compound & symmetry & functional & ΔE$_f$ [eV atom⁻¹] & experiment \\
\hline
PaTl$_2$I$_2$Cl$_4$ & No. 12 & r2SCAN+rVV10 & -1.54 & - \\
vanadium germanide V$_5$Ge$_3$ & No. 140 & r2SCAN & -0.42 & formation enthalpy -331.8 kJ/mol (tetragonal, 298 K) \\
Y-Mg-Cu compound YMg$_2$Cu$_2$ & No. 139 & r2SCAN & -0.13 & - \\
lanthanum palladium oxide La$_3$PdO$_6$ & No. 148 & r2SCAN & -2.85 & - \\
InPd$_7$P$_2$Te$_2$ & No. 139 & r2SCAN & -0.47 & - \\
C$_{17}$H$_{13}$NO$_4$ & No. 4 & r2SCAN+rVV10 & -0.24 & - \\
Pd-Pt-Cu compound Pd$_3$Pt$_2$Cu$_6$ & No. 166 & r2SCAN & -0.11 & - \\
Cs2BeHfTe4 & Fddd & r2SCAN+rVV10 & -1.00 & - \\
CaAg4Sn12 & Im-3 & r2SCAN & 0.05 & - \\
Sc-Cu-Ga compound Sc$_8$Cu$_2$Ga & No. 12 & r2SCAN & -0.16 & - \\
Ca-Mg-Pd compound Ca$_2$Mg$_3$Pd$_4$ & No. 64 & r2SCAN & -0.62 & - \\
C$_4$H$_6$N$_2$O & No. 43 & r2SCAN+rVV10 & -0.22 & - \\
Bi2IrMg8 & C2/m & r2SCAN & -0.20 & - \\
magnesium silver germanide MgAg$_6$Ge & No. 123 & r2SCAN & 0.02 & - \\
PtNb$_2$Se$_2$S$_4$ & No. 12 & r2SCAN+rVV10 & -0.93 & - \\
YGaNpO6 & P-31c & r2SCAN & -2.97 & - \\
lead yttrium oxide PbY$_2$O$_4$ & No. 227 & r2SCAN & -3.02 & - \\
ScFeGe & Pnma & r2SCAN & -0.58 & - \\
AuSb$_2$As & No. 166 & r2SCAN & 0.02 & - \\
Pd-Ag-Bi compound Pd$_8$Ag$_2$Bi & No. 12 & r2SCAN & -0.13 & - \\
SrBa$_2$SiO & No. 123 & r2SCAN+rVV10 & -1.42 & - \\
Ba-Pd-Au-Bi compound Ba$_2$Pd$_3$AuBi$_4$ & No. 115 & r2SCAN+rVV10 & -0.67 & - \\
Ta-Nb-V compound TaNb$_6$V & No. 65 & r2SCAN & 0.02 & - \\
zirconium niobium nickel phosphide ZrNbNiP & No. 11 & r2SCAN & -0.93 & - \\